Compound & Case & Functional & Remark & Electron affinity χ [eV] \\
\hline
InSbTe3 & two-dimensional crystal & GGA-PBE & doubtful & 4.58 \\